DFT results

formula & symmetry & functional & formation energy [eV/atom] \\
\hline
BaV2O5(SeO3) & Pnma & PBE+D3 & -2.16 \\